First-principles data

Within HSE06 hybrid DFT, ordered SrPdSb0.75As0.25 (Imm2, no. 44) is found to have an E_mix (ref. SrPdSb and SrPdAs, both P63/mmc) of 8.094 meV per atom.

ordered SrPdSb0.5As0.5 (C2/m, no. 12) was studied in vdW-DF2, where its E_mix (ref. SrPdSb and SrPdAs, both P63/mmc) equals 5.271 meV per atom.